Computed values

With r2SCAN, we obtain for a (001)-oriented Zr2O surface (space group P42/mnm) (8.1 Å slab) an electronic density of states near the Fermi level (within about 0.2 eV) of 0.835 states/eV per atom.
With r2SCAN, we obtain for a (11-20)-oriented V2GaC surface (space group R-3m) (5.8 Å slab) an electronic density of states near the Fermi level (within about 0.2 eV) of 0.590 states/eV per atom.
Calculations on a (11-20)-oriented Ca5Mg surface (space group P-6m2) (7.6 Å slab) with HSE06 (remark: doubtful) yield an electronic density of states near the Fermi level (within about 0.2 eV) of 0.782 states/eV per atom.
With r2SCAN, we obtain for the (110) surface of LaYAg2 (space group Fm-3m) (7.8 Å film) (remark: doubtful) an electronic density of states near the Fermi level (within about 0.2 eV) of 1.027 states/eV per atom.
With PBEsol, we obtain for a (001) film of Ti3SiC (about 12 Å thick (on the ordered crystal's own axes), with Nb for the outermost Ti) an electronic density of states near the Fermi level (within about 0.2 eV) of 0.682 states/eV per atom.
With PBEsol, we obtain for a (100)-oriented TiTa8 surface (space group I4/mmm) (9.8 Å slab) an electronic density of states near the Fermi level (within about 0.2 eV) of 0.883 states/eV per atom.
Calculations on the (010) surface of MnOF2 (space group P21/c) (7.4 Å film) with PBEsol yield an electronic density of states near the Fermi level (within about 0.2 eV) of 0.224 states/eV per atom, a spin polarization near the Fermi level of 100 % and a maximum local spin moment of 3.490 μ_B.
With HSE12, we obtain for NbW2Mo (space group F-43m) an electronic density of states near the Fermi level (within about 0.2 eV) of 0.337 states/eV per atom and an average electron speed at the Fermi level of 9.383 10⁵ m/s.